First-principles data

| Formula | Case | Theory | Remark | Result |
|---|---|---|---|---|
| gaseous GaEtCl2 | name: dichloro(ethyl)gallium | binary-encounter-Bethe (BEB) theory on Hartree-Fock orbitals with an ωB97M-V threshold | this method missed its lab check | maximum of the total ionization cross section σ_ion(E) for electron collisions 14.1 Å² |
| gaseous Htfac | name: trifluoroacetylacetone (enol) | binary-encounter-Bethe (BEB) theory on G0W0 levels//ωB97X-D3(BJ) | this method missed its lab check | maximum of the total ionization cross section σ_ion(E) for electron collisions 16.6 Å² |
| gaseous ZnPh | name: phenylzinc | binary-encounter-Bethe (BEB) theory on Hartree-Fock orbitals with an ωB97M-V threshold | this method missed its lab check | maximum of the total ionization cross section σ_ion(E) for electron collisions 15.6 Å² |
| gaseous Sn(OAc)2 | name: bis(acetato)tin | binary-encounter-Bethe (BEB) theory on G0W0 levels//ωB97X-D3(BJ) | this method missed its lab check | maximum of the total ionization cross section σ_ion(E) for electron collisions 19.4 Å² |
| gaseous RhH2F | name: fluorodihydridorhodium | binary-encounter-Bethe (BEB) theory on G0W0 levels//ωB97X-D3(BJ) | not checked against measurements; a species has a lower, rearranged form | maximum of the total ionization cross section σ_ion(E) for electron collisions 8.36 Å²; peak position of the electron-impact ionization cross section 86 eV |
| gaseous BMe2(NH2) | name: aminodimethylborane | binary-encounter-Bethe (BEB) theory on G0W0 levels//ωB97X-D3(BJ) | this method missed its lab check | maximum of the total ionization cross section σ_ion(E) for electron collisions 11.2 Å² |
| gaseous SnH2(PH3) | name: dihydrido(phosphine)tin | binary-encounter-Bethe (BEB) theory on G0W0 levels//ωB97X-D3(BJ) | this method missed its lab check | maximum of the total ionization cross section σ_ion(E) for electron collisions 11.3 Å² |
| gaseous Ti(OMe)4(NHMe2) | name: (dimethylamine)tetramethoxotitanium | binary-encounter-Bethe (BEB) theory on Hartree-Fock orbitals with an ωB97M-V threshold | not checked against measurements | maximum of the total ionization cross section σ_ion(E) for electron collisions 28.6 Å²; peak position of the electron-impact ionization cross section 84 eV |